Simulation summary

CuSc₃Ge₃ (C2/m) by r²SCAN => ΔEf -0.78 eV per atom
Zn₃AuPt₂Hf₃ (P-62m) by r²SCAN => ΔEf -0.77 eV per atom
NiSrH₄ (Cmcm) by r²SCAN => ΔEf -0.43 eV per atom
GaRaH₅ (P2₁) by r²SCAN => ΔEf -0.31 eV per atom
La5Sn2Si2 (Cmce) by r²SCAN => ΔEf -0.82 eV per atom
AuTeSe₄ (C2/m) by r²SCAN+rVV10 => ΔEf 0.05 eV per atom
Bi₂Co₂TiHf (Pm) by r²SCAN => ΔEf -0.29 eV per atom
RuCr₄Mo (F-43m) by r²SCAN => ΔEf 0.28 eV per atom
Li2SrNpBr8 (P-1) by r²SCAN+rVV10 => ΔEf -1.82 eV per atom
RaFeRuO6 (P312) by r²SCAN+U => ΔEf -1.64 eV per atom
RhInGa2 (Cmcm) by r²SCAN => ΔEf -0.42 eV per atom
RbMgS₂O₈ (P-3) by r²SCAN => ΔEf -1.83 eV per atom
InSc₂Y (P4/mmm) by r²SCAN => ΔEf -0.34 eV per atom
C15H21NO2 (P-1) by r²SCAN+rVV10 => ΔEf -0.21 eV per atom
IrYF₇ (P2₁/c) by r²SCAN => ΔEf -2.91 eV per atom
AlCu₂Ni₆Ca₃ (R-3m) by r²SCAN => ΔEf -0.18 eV per atom
PtIr₂Hf (P4/mmm) by r²SCAN => ΔEf -0.94 eV per atom
CoAm₂S₂O₁₄Te₂ (P-1) by r²SCAN+U => ΔEf -1.98 eV per atom
PdI₂Br (Pmmn) by r²SCAN+rVV10 => ΔEf -0.21 eV per atom
Ga₃Pt₄NiSr₂ (P-4m2) by r²SCAN => ΔEf -0.80 eV per atom
Pd₆CaSi₄ (P-6m2) by r²SCAN => ΔEf -0.74 eV per atom
InCoSb (F-43m) by r²SCAN => ΔEf 0.03 eV per atom
Na2InPuTe4 (P2/m) by r²SCAN+rVV10 => ΔEf -1.00 eV per atom
Rb3La2YS6 (C2/m) by r²SCAN+rVV10 => ΔEf -2.18 eV per atom
Co2GaGe (P4/mmm) by r²SCAN => ΔEf -0.06 eV per atom
In₃Mg₂Li (Cmmm) by r²SCAN => ΔEf -0.21 eV per atom
Cu₂CeBa₂Te₅ (C2/m) by r²SCAN+rVV10 => ΔEf -1.32 eV per atom
Fe2V3Sb(PO4)6 (P1) by r²SCAN+U => ΔEf -2.34 eV per atom
TlCl₄ (C2/m) by r²SCAN+rVV10 => ΔEf -0.76 eV per atom
CuCa (R-3m) by r²SCAN+rVV10 => ΔEf -0.07 eV per atom
Al₄Ag₆Ba (P-6m2) by r²SCAN => ΔEf -0.12 eV per atom
MgHfCo4 (F-43m) by r²SCAN => ΔEf -0.16 eV per atom